Computed values

Task: estimate the DFT (r2SCAN) result for dihafnium sulfide (Hf2S) in P-3m1, No. 164.
Answer: bulk modulus K 139 GPa

Task: estimate the r²SCANh result for CrCuSbO6 in P42nm, No. 102.
Answer: calculated direct gap Eg^dir 1.31 eV, density ρ 6.10 g/cc and decomposition energy ΔEd (compound minus competing phases) 84 meV/atom

Q: What does r²SCANh give for TaTiNdO6 in Pna21, No. 33?
A: The ΔHf is -3.49 eV/atom.

Task: estimate the DFT (r2SCAN) result for CuAu-ordered InGaSb2 in P-4m2.
Answer: density ρ 5.56 g/cc, decomposition energy ΔEd (compound minus competing phases) 18 meV/atom, cohesive energy per atom 2.81 eV/atom and density of states at the Fermi level 0.00 per eV per atom

Task: estimate the r²SCAN+U result for CuMg30MnO32 in P4/mmm.
Answer: bulk modulus K 166 GPa

Task: estimate the HSE06 with independent particles result for orthorhombic perovskite lanthanum gallate (wavelength: 589).
Answer: α at 589 nm based on the HSE06 electronic structure 0 per μm, ε∞ (HSE06-IPA) 4.07 and constringence from HSE06 hybrid-functional bands 47.4

Task: estimate the phonons alone in r²SCAN, at 300 K result for Y4P3 in R-3m.
Answer: electron MFP at 300 K (r²SCAN, incl. SOC correction if any) 14.2 nm and electron-phonon resistivity ρe-ph at T = 300 K 30.49 μΩ cm

Q: What does r²SCAN+U give for Mn2HgCuO6 in P-1, No. 2?
A: The bulk modulus K is 159 GPa.

Q: What does hybrid DFT (HSE06) give for sodium orthotitanate (Na4TiO4) in P-1, No. 2?
A: The magnetic moment per atom is 0.00 Bohr magnetons per atom.

Q: What does G0W0 from r²SCAN (with r²SCAN's spin-orbit coupling added) give for barium zirconium borate (BaZr(BO3)2) in R-3c, No. 167?
A: The minimum vertical band gap from one-shot GW with spin-orbit coupling is 7.15 eV and the calculated ΔEg (direct minus fundamental, SOC-corrected G0W0) is 0.00 eV.

Q: What does r²SCAN+rVV10 give for SnIn2MgAs4 in I-42m, No. 121?
A: The largest principal value of the r2SCAN BTE lattice thermal conductivity tensor at 300 K is 12.61 W/mK.

Q: What does DFT (r2SCAN) give for AlCsS2 in C2/c, No. 15?
A: The ΔHf is -1.54 eV/atom.